Calculated properties

V_O with 2 N substituting for 2 adjacent O, near the amorphous HfO2/amorphous In2O3 interface, within non-crystalline In2O3, 2.4 Å from interface no. 1 / TASK (remark: one site in one model; a metastable level in HSE06; the glass itself may hold the carrier; a nearby site is lower; a lower state of another sort isn't counted; the same calculation in HSE06 missed its lab check) / (+2/+1) charge transition level above the VBM of amorphous In2O3 0.65 eV